First-principles data

PBEsol on r2SCAN geometries gives Be on Ni's site in amorphous Ni50Zr50 (mean over sites) (remark: the same calculation in r2SCAN missed its lab check; a learned potential made the glass; only 2 sites gave a value; sites were chosen for an easy hop of the host's atom) an activation energy offset from nickel self-diffusion by vacancy hopping (migration energy difference minus vacancy binding energy) of 0.14 eV.